Computed values

Formula, Symmetry, Functional, Remark, Highest zone-center phonon frequency [cm-1]
trigonal TiNb2Si2C5, "P3m1, #156", SevenNet-0 (machine-learned potential), without LO-TO splitting, 808
tetragonal Hf3PdAg2, "P4/mmm, #123", PET-OMat-S (machine-learned potential), doubtful: it relaxed to a cell whose proportions differ from the given one's by over 8%; without LO-TO splitting, 125